First-principles data

monoclinic Ba7Au2N2 in C2/m by r²SCAN -> ρλ along the worst axis 75.6 ×10⁻¹⁶ Ω m², transport spin polarization 21 %
monoclinic Ca2Ir2Sn in C2/c by r²SCAN (remark: metallic, and in good metals electrons carry most of the heat) -> ratio of bulk to shear moduli (K/G) 2.28, longitudinal speed of sound 4.02 km/s, transverse sound velocity 2.11 km/s, mean sound speed 2.36 km/s, Debye temperature θD 250 K, κph,min 0.58 W/m-K